At the OFR2 level, NiAg2Al5 (R3m, no. 160) shows a density of states N(E) averaged over approximately E_F ± 0.4 eV of 0.430 states/eV per atom.
According to HISS, SrTeO4 (P2/c, no. 13) has a theoretical band-gap energy of 4.9 eV.
According to r2SCAN meta-GGA, a neutral Rh vacancy in LaScRhSi2 (I-4m2) (25-atom cell) has a density of states N(E) averaged over approximately E_F ± 0.4 eV of 0.414 states/eV per atom.
At the DFT (PBEsol) level, Hf2TiSiGe (Cm, no. 8) shows a density of states N(E) averaged over approximately E_F ± 0.4 eV of 0.660 states/eV per atom and an excess enthalpy over a mechanical mixture of C2/m Hf2TiSi2 and C2/m Hf2TiGe2 of 1.624 meV/atom.